Computed values

DFT (r2SCAN) run on Na2HPO4 (P2_1), chlorine at the oxygen position (site 4 of 4), 1 of 16 replaced (remark: doubtful) finished: ΔE_sub = 4.2 eV
SevenNet-l3i5 (machine-learned potential) run on Ti3Nb2N5 (C2/m), sulfur at the nitrogen position (site 3 of 3), 1 of 15 replaced finished: ΔE_sub = 1.4 eV
DFT (r2SCAN) run on ordered Hf0.25Ti0.75N (R-3m), oxygen at the nitrogen position (next to 3 Hf and 3 Ti), 1 of 16 replaced finished: ΔE_sub = -1.4 eV
DFT-PBE run on body-centered cubic Mo, gold substitutional, 1 of 32 replaced (remark: doubtful) finished: ΔE_sub = 1.2 eV
DFT-PBEsol run on Li3Mg3Ag2 (Amm2), indium at the lithium position (site 1 of 2), 1 of 12 replaced finished: ΔE_sub = -0.3 eV
vdW-DF-cx run on HfZrSnSe6 (P3m1), bismuth at the selenium position (site 6 of 6), 1 of 24 replaced (remark: doubtful: it includes the strain energy of another functional's geometry) finished: ΔE_sub = 2.6 eV
PET-OMat-S (machine-learned potential) run on TaN (P6_3/mmc), tungsten at the tantalum position (site 1 of 2), 1 of 16 replaced finished: ΔE_sub = 1.4 eV
PET-OMat-S (machine-learned potential) run on Ga2Al5As5Sb2 (Cm), beryllium at the aluminum position (site 1 of 5), 1 of 15 replaced finished: ΔE_sub = 0.7 eV
PBE+D3 run on CuPt-ordered In2PAs (R3m), Pb substituting for In (next to 3 As and 1 P), 1 in 14 (remark: doubtful: it includes the strain energy of another functional's geometry) finished: ΔE_sub = 0.9 eV
DFT-PBEsol run on ordered Ge0.1Si0.9 (R3m), gallium at the germanium position, 1 of 4 replaced finished: ΔE_sub = 0.6 eV
PET-OMat-S (machine-learned potential) run on LiPt7 (Fm-3m), Ag substituting for Pt (next to 2 Li and 10 Pt), 1 in 28 finished: ΔE_sub = 0.4 eV
PET-OMat-S+D3(BJ) (machine-learned potential) run on SnGeSSe3 (P3m1), phosphorus at the selenium position (site 3 of 3), 1 of 12 replaced finished: ΔE_sub = 1.4 eV